Computed values

[scalar-relativistic CCSD(T)] an isolated pair of neutral In and Te atoms, lowest electronic state found, head-on collision, by centre-of-mass energy (remark: not checked against measurements): distance of closest approach (at 1 eV) = 2.033 Å, distance of closest approach (at 3 eV) = 1.940 Å, distance of closest approach (at 10 eV) = 1.757 Å, distance of closest approach (at 30 eV) = 1.523 Å, distance of closest approach (at 100 eV) = 1.242 Å, distance of closest approach (at 300 eV) = 0.997 Å
[scalar-relativistic r2SCAN] isolated neutral Na–Ni diatomic system, lowest electronic state found, head-on collision, vs. center-of-mass energy (remark: not checked against measurements): distance of closest approach (at 1000 eV) = 0.4211 Å, distance of closest approach (at 3000 eV) = 0.2775 Å
[scalar-relativistic PBE0] isolated neutral F–Ta diatomic system, lowest electronic state found, head-on collision, vs. center-of-mass energy (remark: not checked against measurements): distance of closest approach (at 300 eV) = 0.692 Å, distance of closest approach (at 1000 eV) = 0.4921 Å, distance of closest approach (at 3000 eV) = 0.3366 Å
[scalar-relativistic CCSD(T)] an isolated pair of neutral Fe and Ta atoms, lowest electronic state found, head-on collision, by centre-of-mass energy (remark: not checked against measurements): distance of closest approach (at 300 eV) = 0.837 Å
[scalar-relativistic r2SCAN] isolated neutral Br–Au diatomic system, lowest electronic state found, head-on collision, vs. center-of-mass energy (remark: not checked against measurements): distance of closest approach (at 1000 eV) = 0.699 Å, distance of closest approach (at 3000 eV) = 0.513 Å
[scalar-relativistic Hartree-Fock] isolated neutral In–I diatomic system, lowest electronic state found, head-on collision, vs. center-of-mass energy (remark: not checked against measurements): distance of closest approach (at 1000 eV) = 0.738 Å, distance of closest approach (at 3000 eV) = 0.531 Å
[scalar-relativistic Hartree-Fock] an isolated pair of neutral Kr and Mo atoms, lowest electronic state found, head-on collision, by centre-of-mass energy (remark: not checked against measurements): distance of closest approach (at 1 eV) = 2.595 Å, distance of closest approach (at 3 eV) = 2.203 Å, distance of closest approach (at 10 eV) = 1.836 Å, distance of closest approach (at 30 eV) = 1.505 Å, distance of closest approach (at 100 eV) = 1.178 Å, distance of closest approach (at 300 eV) = 0.905 Å
[scalar-relativistic CCSD(T)] isolated neutral Li–Br diatomic system, lowest electronic state found, head-on collision, vs. center-of-mass energy (remark: not checked against measurements): distance of closest approach (at 1 eV) = 1.462 Å, distance of closest approach (at 3 eV) = 1.389 Å, distance of closest approach (at 10 eV) = 1.221 Å, distance of closest approach (at 30 eV) = 0.972 Å, distance of closest approach (at 100 eV) = 0.680 Å, distance of closest approach (at 300 eV) = 0.477 Å